We ran PBEsol on SnGeS2 (R-3m) (remark: doubtful: it includes the strain energy of another functional's geometry) and found that its formation energy is -0.39 eV per atom.
When TaW (Cmmm) is calculated with PBE+SOC, the formation energy is -0.06 eV per atom.
When Mn3Mo3B4 (Pm) is calculated with PBE, the formation energy is -0.44 eV per atom.
We ran PBE+D3(BJ) on Sn3S2Se4 (C2/m) (ordered C2/m structure with 56% unlike-atom pairs) and found that its formation energy is -0.42 eV per atom.